[PBEsol on r2SCAN+rVV10 geometries] unsupported (-111) nanosheet comprising 6 cationic layers of m-ZrO2 (P21/c), 2 Y_Zr and 1 V_O in a bare 2×1 cell of 89 Å², dopants in the first subsurface cation layer (remark: not checked against measurements; includes a move of the O vacancy to the surface): dissolution energy of bixbyite Y2O3 with displaced host cations forming monoclinic ZrO2 = 0.377 eV per Y, E_vac offset change vs. undoped film (dopant-side face − far face) = -0.29 eV
[one-shot HSE06 on r2SCAN+rVV10 orbitals and geometries] isolated slab with 6 metal-atom layers built from bulk ferroelectric Pca21 Hf0.5Zr0.5O2 in the (001) orientation, polar axis c, Hf and Zr in alternate planes, 1×2 cell, with 2 × (OH⁻ added on the positive face and H⁺ added on the negative face), doped with 1 Y for Hf and 1 interstitial H per 53 Å² cell, dopants in the middle layers (remark: not checked against measurements): ΔE_sol for host + bixbyite Y2O3 + H2O → doped host + monoclinic HfO2 = 0.067 eV per Y
[r2SCAN+rVV10] freestanding (001)-oriented antipolar Pbca HfO2 thin film with a thickness of 6 cation layers, Miller indices referred to a 10.0 × 5.2 × 5.0 Å cell, clean surfaces, 2 Y substituting for Hf and 1 O vacancy per 52 Å² cell, dopants in the central layers (remark: not checked against measurements; includes a rearrangement of a face): dissolution energy of bixbyite Y2O3 with displaced host cations forming monoclinic HfO2 = 0.399 eV per Y, vacuum-level step change abs(ΔE_vac(doped) − ΔE_vac(undoped)) = 1.18 eV